With GGA-PBEsol, we obtain for the (001) ZnNiMg2Ge2 surface (P-4m2, #115) (no spin) a surface energy of 0.84 J/m2.

With r²SCAN+rVV10, we obtain for the (113) ZrBiYPbO6 surface (P4bm, #100) (remark: may be polar) a surface energy of 0.81 J/m2.